[r2SCAN] Cd3PtGa3Ge2 (P-62m, no. 189), at 6 GPa: change in volume = -6.160 %
[r2SCAN] CsGeO6Cl (P312, no. 149), -0.8% uniaxial strain along [11-20]: electron effective mass = 0.76 electron masses